Ga₂AlP₂As (Imm2) by DFT-r2SCAN -> lowest optical phonon at the zone centre (negative if imaginary) 103.2 cm⁻¹, mean lattice thermal conductivity at 300 K 42.38 W/(m K), mean lattice thermal conductivity at 300 K with a single isotope of each element 43.42 W/(m K)
SrZn2AlSi (I4mm) by DFT-PBEsol -> lowest optical phonon at the zone centre (negative if imaginary) 85.17 cm⁻¹, resistivity from phonons at 300 K (in the basal plane) 11.81 μΩ cm, resistivity from phonons at 300 K (along c) 29.86 μΩ cm, electron-phonon coupling constant λ 0.259, electrons' mean free path at 300 K 14.56 nm
TlCdInCl₆ (P312), on the lattice of TlHgInCl6 by DFT-HSE06 -> lowest optical phonon at the zone centre (negative if imaginary) 31.09 cm⁻¹
KLiHgS2 (I-4m2) by DFT-PBEsol (remark: doubtful) -> mean electronic relative permittivity 5.773, long-wavelength refractive index (mean over directions) 2.403
CaCd₂Ag₂ (I4/mmm), on the lattice of CaAu2Ag2 by DFT-r2SCAN -> density of states within about 0.2 eV of the Fermi level 0.437 states/eV per atom, Drude plasma energy (mean over directions) 6.570 eV, Drude plasma energy (in the basal plane) 6.414 eV, Drude plasma energy (along c) 6.870 eV, resistivity times mean free path, ρλ (mean over directions) 10.78 10⁻¹⁶ Ω m², resistivity times mean free path, ρλ (in the basal plane) 11.15 10⁻¹⁶ Ω m²
Pt₅Sn (P6̄2m) by r2SCAN-L -> formation energy -0.2 eV per atom
KLi₂Bi (R3̄m) by DFT-PBEsol -> shear modulus (Hill average) 12.67 GPa, Young's modulus (Hill average) 29.76 GPa, elastic constant C11 58.79 GPa, elastic constant C12 8.74 GPa, elastic constant C13 2.20 GPa
In₃AlAs₃Sb (Pmm2), at 2 GPa by DFT-PBEsol -> computed band gap 0.0 eV
Ca2GaAl (R3m) by rVV10 -> formation energy -0.3 eV per atom
Zr₅Ir (Cmmm) by PET-OMat-S (machine-learned potential) -> bulk modulus 108 GPa
W2Cu (P-3m1) by SevenNet-0 (machine-learned potential) -> lowest optical phonon at the zone centre (negative if imaginary) 71.62 cm⁻¹
BeS (P4₂/mnm), +1% uniaxial strain along [001] by DD-r2SCANH -> computed smallest direct gap 5.576 eV
CsNaMg2As2 (P4mm) by DFT-r2SCAN -> formation energy -0.8 eV per atom
TaNiAs (P6̄2m) by MS2 (remark: doubtful: it includes the strain energy of another functional's geometry) -> formation energy -0.4 eV per atom
YNiHgGe₂ (I4̄m2), +0.75% biaxial strain in the (001) plane by r2SCAN+rVV10 -> volume 18 Å³ per atom
LaYPdGa (Amm2) by optB88-vdW -> formation energy -0.7 eV per atom
AgNa₂YCl₆ (R3) by PET-OMAD-S (machine-learned potential) -> formation energy -1.8 eV per atom
β-TiBr3 (P63/mcm), at 1 GPa by rVV10 (remark: doubtful: the k-mesh, or the interpolation on it, may be too coarse) -> magnetic moment 0.0 μB per atom
Li₂SiSe₂S (Cc) by DFT-HSE06 -> computed band gap 3.8 eV
Rb₃Cr₃Se₂S₄ (P1) by MS-B86bl (remark: doubtful) -> electron effective mass 0.57 electron masses
ZrSnS2Se2 (P-3m1) by r2SCAN+rVV10 -> hole mass (harmonic mean over directions) 0.286 m_e
Hf₅Ga₂C₃ (R3̄m) by optB88-vdW (remark: doubtful: it includes the strain energy of another functional's geometry) -> formation energy -0.9 eV per atom
TiCoIrAl (Pmmm), on the lattice of TiCoNiAl by PBEsol+DMFT -> largest lasting moment of a d shell in the paramagnet 0.407 μB, largest instantaneous moment of a d shell 1.570 μB, mass enhancement of the quasiparticles 1.562
BaPbLu₄O₈ (Amm2), -1.5% biaxial strain in the (001) plane by DD-PBE0+SOC -> computed band gap 4.4 eV